Simulation summary

Formula & Space group & Method & Bulk modulus [GPa] \\
\hline
Ti3Ni2Zn3 & P-62m & MACE-MPA-0 (machine-learned potential) & 115 \\
Ag2CdSnS3Se & Cm & HISS & 55 \\